Simulation summary

EuHg3 in P63/mmc; DFT-r2SCAN (remark: not the ground state); transverse elastic wave velocity in the polycrystal 0.929 km/s; Θ_D (elastic) 105.6 K
TaTiNb2Zn12 in I4/mmm; SevenNet-0 (machine-learned potential); transverse elastic wave velocity in the polycrystal 1.935 km/s; Θ_D (elastic) 262.3 K
orthorhombic Ir6LaSr2Si6 in No. 69; PET-OMAD-S (machine-learned potential); transverse elastic wave velocity in the polycrystal 2.981 km/s; Θ_D (elastic) 378.8 K
CdHgZn2Te4 in I-4; Stillinger-Weber (force field); transverse elastic wave velocity in the polycrystal 1.706 km/s; Θ_D (elastic) 181.2 K
SrCoRh4P2 in Immm; PET-OMat-S (machine-learned potential); transverse elastic wave velocity in the polycrystal 2.739 km/s; Θ_D (elastic) 366.7 K
monoclinic PbHgMg4Se4Te2 in No. 8; DFT-PBEsol; transverse elastic wave velocity in the polycrystal 1.397 km/s; Θ_D (elastic) 150.8 K
monoclinic Ag2BeSiTe2Se2 in No. 5; SevenNet-l3i5 (machine-learned potential); transverse elastic wave velocity in the polycrystal 1.665 km/s; Θ_D (elastic) 188.1 K
orthorhombic SnMoV4 in No. 38; MACE-MPA-0 (machine-learned potential); transverse elastic wave velocity in the polycrystal 2.853 km/s; Θ_D (elastic) 386.2 K
monoclinic Zn2PSb2As in No. 9; PET-OMAD-S (machine-learned potential); transverse elastic wave velocity in the polycrystal 2.016 km/s; Θ_D (elastic) 230.5 K
CsRbPdSe2 in C2/m; SevenNet-l3i5+D3(BJ) (machine-learned potential); transverse elastic wave velocity in the polycrystal 1.461 km/s; Θ_D (elastic) 155.8 K
monoclinic V2Nb2N5 in No. 8; PET-MAD-S 1.6 (machine-learned potential); transverse elastic wave velocity in the polycrystal 4.594 km/s; Θ_D (elastic) 697.4 K
rhombohedral CuPt3CaBa in No. 160; DFT-PBEsol; transverse elastic wave velocity in the polycrystal 1.928 km/s; Θ_D (elastic) 241.4 K
orthorhombic InZrSb2 in No. 38; DFT-PBEsol; transverse elastic wave velocity in the polycrystal 2.297 km/s; Θ_D (elastic) 263.7 K
monoclinic Zr3HfSi8 in No. 8; PET-OMAD-S (machine-learned potential); transverse elastic wave velocity in the polycrystal 4.013 km/s; Θ_D (elastic) 521.6 K
orthorhombic Pd2Ti4SiGe3 in No. 38; PET-OMAD-S (machine-learned potential); transverse elastic wave velocity in the polycrystal 3.162 km/s; Θ_D (elastic) 424.1 K
hexagonal CuCo5 in No. 187; DFT-PBEsol; transverse elastic wave velocity in the polycrystal 3.252 km/s; Θ_D (elastic) 494.0 K